Computed values

Crystal & System & Theory & Remark & Result \\
\hline
Pb deposited on InP(100) & - & r2SCAN with HSE06 band edges & this method failed a lab check: a barrier's change between two contacts on one III–V crystal; this method failed a lab check: a barrier's change between two nitrides or other such compounds on Si or Ge & electron Schottky barrier 0.59 eV; hole Schottky barrier 0.75 eV \\
chalcopyrite MgGeAs2(100)/orthorhombic AlInN2(100) [wurtzite (11-20)] interface & - & r2SCAN+rVV10 & - & interfacial work of separation 1.61 J m⁻²; closest atomic contact across the interface 1.93 Å; interface dipole Δ 1.46 eV \\
Y in place of Ti at the interface of TiSi(101) on Si(001) & 1.69×10¹⁴ per cm² & HSE06 hybrid DFT & another sort of site lies lower; an idealized interface; the same calculation in r2SCAN failed its lab check & electron barrier height 0.52 eV; Schottky barrier height for holes 0.64 eV \\
Na on H-terminated diamond(110) & - & r2SCAN meta-GGA & - & areal energy density of the interface -0.62 J m⁻² \\